Simulation summary

| crystal | symmetry | case | theory | remark | result |
|---|---|---|---|---|---|
| amorphous InZnO_x (In/Zn = 1/5) | - | Zn atom (bonded to 4 O; 3.79 Å from the defect) at an O vacancy (charge +2; the missing O was bonded to 1 In and 2 Zn; nearest metals In at 2.1 Å, Zn at 2.3 Å, Zn at 2.4 Å, Zn at 3.1 Å and Zn at 3.1 Å) | HSE06 on r²SCAN geometries | such values missed their lab check; a learned potential made the glass | C_Q (e²qQ/h) of ⁶⁷Zn 33.7 MHz |
| oxygen vacancy with incorporated hydrogen near the interface between amorphous HfO2 and the amorphous Al2O3 beneath it | - | 0.9 Å into the amorphous Al2O3 from interface 1 | DFT (r2SCAN) | one site in one model; the glass itself may hold the carrier; includes a wider rearrangement of the stack; the same calculation in HSE06 missed its lab check | ε(+1/-1) − E_VBM, a-HfO2 3.95 eV |
| a bilayer of PtSSe (S-Pt-Se from the bottom) in AbC AcB stacking | - | sites lettered from the bottom, anions in capitals | rev-vdW-DF2 | not checked against measurements; sensitive to the choice of valence shells | van der Waals gap (distance between facing atomic planes) 2.818 Å |
| amorphous In-Ga oxide (In:Ga = 1:5) | - | O atom (bonded to 3 Ga; 2.73 Å from the defect) at an O vacancy (charge +2; the missing O was bonded to 3 Ga; nearest metals Ga at 1.8 Å, Ga at 2.3 Å, Ga at 2.4 Å, Ga at 2.5 Å and In at 3.5 Å) | LAK on r²SCAN geometries | such values missed their lab check; a learned potential made the glass | ¹⁷O C_Q 5.72 MHz |
| amorphous InZnO_x (In/Zn = 2/1) | - | In atom (with a share of the trapped electrons; neighbours O at 2.12, 2.13, 2.22 and 2.25 Å; nearest metal In at 2.85 Å; 1.96 Å from the defect) at an O vacancy (charge 0; the missing O was bonded to 3 In and 1 Zn; nearest metals In at 2.0 Å, In at 2.1 Å, In at 2.5 Å, Zn at 2.8 Å and In at 3.0 Å) | LAK ΔSCF on r²SCAN geometries | not checked against measurements; a learned potential made the glass; it may ionize in a larger cell | ΔEB(In 3d) with respect to the pristine-film In average -0.23 eV |
| 4H-polytype SiC(0001) with every topmost Si atom bearing one OH | - | ordered monolayer of the silanetriol C11H26O4Si (O-H* + R-Si(OH)3 → O-Si(OH)2R* + H2O, R = 11-hydroxyundecyl), 3.49 molecules per nm², 2 per cell | rev-vdW-DF2 | this kind of calculation missed its lab check; on the hexagonally stacked one of this polytype's two terraces; such tilts were far too large; the silanes aren't cross-linked | average cant angle of the tails, measured from the surface normal 50 degrees |
| an O vacancy with added F near the interface of SiO2 on the polar faces of GaN | - | 1.4 Å into the amorphous SiO2 from interface 2, the N face, (000-1), of GaN against SiO2 | HISS | one site in one model; shallow levels aren't counted; its depth differs with its charge | equilibrium trap charge state with the Fermi level at Ev of GaN 1 e; lowest-energy charge state with the Fermi level at the GaN CBM -1 e |
| alpha-As2Te3 | #12 | Pd(As) center, on the 4i site with 6 Te neighbours at a mean 2.87 Å, in the growth that favours it most, with chemical potentials relative to the elements of -1.05 eV for Pd and -0.02 eV for As | r²SCAN+rVV10 with HSE06 band edges | not checked against measurements | formation energy at the VBM for charge state +1 0.13 eV; formation energy at the VBM for charge state 0 0.65 eV; formation energy at the VBM for charge state -3 3.32 eV; defect formation energy E^f for a mid-gap Fermi level 0.51 eV |
| clean Ru(0001) surface | - | band of the C-H stretch of CH3 bonded to N (the lower in wavenumber of 2 such; 2 modes per cell) at the reacting site before the step NMe2* → MeN=CH2* + H* (earlier: NMe2 is adsorbed alone), 1.0 nm² cell | r²SCAN+rVV10 | not checked against measurements | per-cell infrared absorption intensity for light polarized normal to the surface 18 km/mol |
| amorphous-phase Hf2Si2O5N2 | - | reaction Hf-O + HBr → Hf-Br + H-O of one molecule with one Hf-O bond, at one 2.05 Å bond picked for a low transition state, with the attacked Hf bonded to 4 O and 1 N, and the leaving O to 1 Si and 1 Hf at an angle of 139° to the bond | r²SCAN on r²SCAN+rVV10 geometries | the same calculation in r2SCAN+rVV10 missed its lab check on reaction energies; a learned potential made the glass; other bonds change too; the search is unsure in glasses with a metal; the molecule splits at another bond first; the attacked bond doesn't fully break | reaction energy ΔE referenced to the isolated molecule and the bare glass, negative if favorable -0.84 eV |
| amorphous In-Ga-Zn oxide (In:Ga:Zn = 1:4:1) | - | O atom (bonded to 2 Ga and 2 Zn; 3.53 Å from the defect) at interstitial H (charge -1; as a hydroxyl; nearest metals Ga at 2.4 Å, Ga at 2.4 Å, Ga at 2.5 Å, In at 2.6 Å and Ga at 2.8 Å) | DFT (r2SCAN) | not checked against measurements; a learned potential made the glass; metals trap two of the electrons, and in HSE06 such forms are almost never as stable as charge +1; includes a lasting rearrangement of the glass; without the cell's charged background, about 0.2 eV higher per unit of positive charge; with the core hole its sign may differ | initial-state O 1s core-level binding energy shift relative to the O average in the defect-free film 0.12 eV; initial-state chemical shift of the O 1s XPS binding energy from the same atom's defect-free value -0.33 eV |
| defect complex of N_O and H near the interface of amorphous Al2O3 on amorphous InGaZnO4 | - | 0.6 Å into the amorphous InGaZnO4 from interface 2 | HISS | one site in one model; a metastable level in HSE06; the glass itself may hold the carrier; the passivant doesn't stay bonded at the defect; includes a wider rearrangement of the stack; an unsure charge correction; the same calculation in HSE06 missed its lab check | ε(+4/+3) − E_VBM, a-InGaZnO4 2.83 eV |